Computed values

| formula | symmetry | system | method | result |
|---|---|---|---|---|
| Sc$_{5}$Ti$_{4}$N$_{7}$ | P$\bar{3}$m1 | - | DFT (r2SCAN) | atomic volume 11.9 Å3/atom |
| orthorhombic AuIn2PdRh | Cmmm, no. 65 | (110) surface plane | r2SCAN+rVV10 | electron work function 4.50 eV |
| lanthanum dicyanamide (LaC$_{6}$N$_{9}$) | Cmcm | - | hybrid DFT (HSE06) | computed band-gap energy 5.02 eV |
| Ti$_{4}$WGe$_{3}$ | I4/mcm | - | DFT (r2SCAN) | bulk modulus B$_{0}$ 165 GPa |
| Al$_{16}$P$_{8}$I$_{13}$Br$_{11}$ | P1 | - | PBE0 | formation energy per atom -0.86 eV atom⁻¹ |
| Hf$_{2}$Ru$_{4}$SnGe | P4/mmm | - | DFT (r2SCAN) | net magnetization 0.00 μ_B/atom |
| Sn$_{3}$V$_{4}$O$_{16}$ | C2/m | - | DFT (r2SCAN) | formation energy per atom -2.11 eV atom⁻¹ |
| Ac$_{2}$MgHfTe$_{6}$ | P2$_{1}$/c | - | DFT (r2SCAN) | clamped-ion permittivity ε$_{∞}$ computed with the r2SCAN functional 11.55 |
| Ga2ZrSe2S2 | R3m | - | DFT (r2SCAN) | bulk modulus B$_{0}$ 25 GPa |
| uzonite (tetraarsenic pentasulfide) | - | Ge$_{As}$ defect | the study of a defect (r2SCAN+rVV10, against HSE06's band edges) | defect formation energy E$_{f}$ (E$_{F}$ at midgap, most favorable chemical potentials) 1.14 eV |
| NaMgAlB$_{26}$C$_{6}$N$_{20}$ | P3 | - | DFT (r2SCAN) | bulk modulus B$_{0}$ 119 GPa |
| Ti$_{2}$(OH)$_{2}$C (0001) | R$\bar{3}$m | - | r2SCAN+D4 | surface energy per unit area 0.27 J/m^2 |
| Rb$_{3}$CuSi$_{4}$ | Pmmn | - | hybrid DFT (HSE06) | computed band-gap energy 1.62 eV |
| Ag$_{5}$CrF$_{8}$ (001) | Pnnm | - | DFT (r2SCAN) | r2SCAN-calculated energy of nondissociative adsorption of H$_{2}$ -0.23 eV |
| Ti$_{10}$Hg$_{2}$PbB$_{16}$ | P3m1 | - | DFT (r2SCAN) | crystal density 6.84 g/cm^3; energy above the convex hull of competing phases 24 meV per atom; crystal binding energy relative to isolated atoms 6.08 eV atom⁻¹; density of states at the Fermi energy 0.21 per eV per atom |
| magnesium tantalate (MgTa$_{2}$O$_{6}$) | Pbcn | - | DFT (r2SCAN) | crystal density 7.84 g/cm^3; energy above the convex hull of competing phases -47 meV per atom; crystal binding energy relative to isolated atoms 6.99 eV atom⁻¹ |